Computed values

1. cadmium disulfate (P21/c): r2SCANh V/N 16.6 A^3/atom